First-principles data

MgIn3 (No. 221)
functional: PBEsol
theoretical E_gap: 0.00 eV

Mn2NiGe (P4/mmm)
functional: PBEsol
remark: without LO-TO splitting
highest optical phonon frequency at Γ: 301 cm-1